1. orthorhombic tantalum(V) oxide (Cmmm), (010) facet, 6.6 Å film: PBE0@PBE valence band maximum below the vacuum level 7.24 eV
2. orthorhombic Sn2SSe (Pmc21), 2D form, 1 layer: LDA valence band maximum below the vacuum level 4.70 eV
3. CsCaBr3 (P63/mmc), (10-10) surface, 6.7 Å film: PBE0@PBE valence band maximum below the vacuum level 7.36 eV
4. monoclinic InGa4As3Sb2 (Cm), (010) facet, 8.4 Å film: PBEsol valence band maximum below the vacuum level 4.80 eV
5. trigonal ScCuTe2 (P3m1), (11-20) facet, 4.2 Å film: PBE valence band maximum below the vacuum level 5.09 eV
6. monoclinic hafnium titanate (P21/m), (010) facet, 5.5 Å film: PBEsol valence band maximum below the vacuum level 7.41 eV
7. rhombohedral MgGeBr6 (R3), 2D form, 2 layers: PBE+D3(BJ) valence band maximum below the vacuum level 7.07 eV
8. monoclinic Sn2S3Se (Cm), 2D form, 2 layers: LDA (remark: doubtful) valence band maximum below the vacuum level 6.65 eV
9. antifluorite Rb2Se (Fm-3m), (111) surface, 13.8 Å film: HSE06@PBE valence band maximum below the vacuum level 3.71 eV
10. orthorhombic GaAl4Sb5 (Imm2), (100) facet, 6.5 Å film: HSE06 valence band maximum below the vacuum level 5.29 eV
11. monoclinic PbSbS2Br (C2/m), (100) facet, 20.5 Å film: PBE0@PBE valence band maximum below the vacuum level 5.86 eV
12. silicon, (110) facet, 11.6 Å film, hydrogen-capped: HSE06@PBE valence band maximum below the vacuum level 5.04 eV